{"formula": "tetragonal La2Mn3AuSi4", "sg": "#115", "xc": "DFT (LDA)", "spin polarization P close to the Fermi level [%]": -18.37, "highest spin moment of any atom [μB]": 2.416}
{"formula": "monoclinic Pb3Ti2SnO9", "sg": "#8", "case": "uniaxially strained by -3% along [001]", "xc": "DFT-PBE", "lattice parameter a [Å]": 11.09, "cell parameter along the b axis [Å]": 5.518, "length of lattice vector c [Å]": 7.105, "density ρ [g cm⁻³]": 7.603, "avg. NN distance r_NN [Å]": 2.021, "smallest first-neighbour distance of titanium [Å]": 1.739}